Simulation summary

Calculations on Sb_Te (next to 2 Cd, 1 Mg and 1 Zn) in ZnCdMg2Te4 (space group Cm) (1 in 16) with LAK (remark: doubtful: the moment doesn't fit the electron count, so bands are partly filled on this k-mesh) yield a net spin magnetisation per cell of 0.760 μB and a maximum local spin moment of 0.187 μB. Calculations on the (100) surface of TaNb2CrN2 (space group P4/nmm) (7.6 Å film) with PBEsol (remark: doubtful) yield a surface energy σ of 2.93 J/m².